Within GGA-PBE, the (101) surface of LaIrAl (Pnma) is found to have a surface energy γ of 0.9 J m⁻².